Calculated properties

Al(CH3)2/RuAl(100) (Al termination, CH3 precoverage 6.5 nm⁻²), periodic surface cell of 1.07 square nanometres / rev-vdW-DF2 (remark: this method missed its lab check on clean surfaces; the layer rearranges into a higher form than its reference, and a lower one may exist; an adsorbed state may be short-lived) / formation energy referenced to solid Al and gas-phase CH4 and H2 1.48 eV / change in E_ads with respect to the pristine surface (positive = less strongly bound) 0.64 eV
an O vacancy holding one H in amorphous In-Si oxide (In:Si = 14:1), charge 0, with H bonded to In at 1.86 Å, In at 2.13 Å, and 2.59 Å from the nearest O / DFT-r2SCAN (remark: a learned potential made the glass) / net Bader charge of H -0.44 e
B diffusion along the coincidence interface of Ru(0001) with β-Si3N4(0001), 25:3 supercell match, relative rotation 30°, with the strain (2.6% and 2.6%) applied to Si3N4 / RPBE (remark: the same calculation in r2SCAN missed its lab check; an idealized interface) / energy difference between substitutional B and the most stable state of B there 1.05 eV / energy difference between interstitial B and the most stable state of B there 0.00 eV
initially bare cubic TaN(100), after replacing 5.2 N per nm² by 3 F each, removal of one surface atom as NF3(g), in-plane supercell area: 0.77 nm2 / r²SCAN+rVV10 (remark: not checked against measurements; a rebuilt layer, which a real surface needn't reach; an upper bound; its electronic state is in doubt; r2SCAN+rVV10's magnetism here may be an artefact; the slab may be too thin; the starting surface has a lower form) / energy of removal at the most favourable site found, using surface ligands where any are needed 16.87 eV
dissociation of adsorbed SiH3Cl into adsorbed SiH2Cl and H on the F-covered, Si-terminated Mo3Si(110) surface (17.7 F nm⁻²), periodic surface cell of 1.35 square nanometres / harmonic transition-state theory on RPBE//rev-vdW-DF2 (remark: the surface itself rearranges; the layer rearranges into a higher form than its reference, and a lower one may exist) / common logarithm of the rate constant of the back reaction in s⁻¹ per site, at 300 °C and unit coverages 1.2 / log10 of the reactive sticking probability at 300 °C, assuming no blocking by the layer -36.8
CH3NCCH2 on the Al-terminated (10-11) surface of Ni2Al3 / detailed balance with unit sticking on rev-vdW-DF2 (remark: this method missed its lab check on binding energies) / log10(kd/s⁻¹) for desorption at 200 °C -14.5 / log10(kd/s⁻¹) for desorption at 300 °C -8.7 / log10(kd/s⁻¹) for desorption at 400 °C -4.6
4H-silicon carbide, nearest-neighbor Mg_Si–P_Si pair, 4H polytype, charge +1, spin 1, on the quasi-cubic site of Si and the quasi-cubic site of Si, about C1 symmetry, nucleus: P with 4 C at 1.75 to 1.83 Å, part of the defect, 3.79 Å from the atom with the most spin / DD-PBE0 on HSE06 geometries / Voronoi spin population of the atom 0.002 electrons
O vacancy with added NH near the interface of nitrided SiO2 on the polar faces of 4H-SiC, 0.9 Å into nitrided a-SiO2 from interface 1 (Si-face 4H-SiC(0001)/SiO2) / DFT-r2SCAN (remark: one site in one model; one charge is only metastable; the passivant doesn't stay bonded at the defect; includes a wider rearrangement of the stack; the same calculation in HSE06 missed its lab check) / Fermi level above the 4H-SiC VBM at which charge states 0 and -1 have equal formation energy 3.13 eV / Fermi level above the 4H-SiC VBM at which charge states 0 and -2 have equal formation energy 2.61 eV
BF3 on bare beta-Si3N4(0001), coverage 0.67 × 10¹⁴ cm⁻², molecular state / RPBE-D3//r²SCAN+rVV10 (remark: not checked against measurements; the surface is metastable, as it has a lower form; at best metastable, as a reacted form is lower in r2SCAN+rVV10) / electronic adsorption energy ΔE_ads, exothermic negative -0.30 eV
ligand-exchange pathway from MoF5 + AlH(CH3)2 to MoHF4 + Al(CH3)2F in the gas phase / PW6B95-D3(BJ)//ωB97X-D3(BJ) (remark: not checked against measurements) / ΔH_rxn at 298 K -107.4 kJ/mol
(Zn, Ti)-codoped w-AlN with Zn on 8.33% and Ti on 8.33% of cation sites, (0001) film, -3% biaxial strain, one Al40Zn4Ti4N48 SQS, lowest-barrier unconstrained switching path found, 48 f.u. / r²SCAN+rVV10 / transition-state volume per cation 20.92 Å3 / (c/a)_TS 1.714 / calculated Eg (at the transition state) 1.74 eV
NH2/H-terminated GaN(10-10) (NH2 on every top Ga, H on every top N) with 1.0 NH2 nm⁻² exchanged for Cl, in-plane supercell area: 0.99 nm2 / r²SCAN+rVV10 (remark: from a provisional projection) / mean ICOHP of the intact Ga–N back bonds before modification, for surface Ga bonded to 1 Cl of the added atoms -5.46 eV / ⟨ICOHP⟩ of intact Ga–N backbonds, after modification, surface Ga with 1 added Cl -5.74 eV